Calculated properties

adsorbed Ag monomer on two Ag monolayers grown pseudomorphically on Pt(111) by PBEsol (remark: the added element's arrangement is assumed) => shortest distance to an Ag atom at the transition state of the lowest-barrier hop 2.64 Å, height above the topmost atom of the clean surface at the saddle point of the lowest-barrier hop 2.12 Å, Bader charge at the transition state of the lowest-barrier hop 0.05 e, unsigned Hirshfeld spin moment of the adatom in the transition state for the easiest hop 0.00 μ_B